DFT results

Formula, Method, Density ρ [g cm⁻³], Energy relative to the most stable decomposition products [meV/atom], Atomisation energy per atom [eV/atom]
anti-K2NiF4-type Sr4P2O, r2SCAN, 3.85, -30, 4.18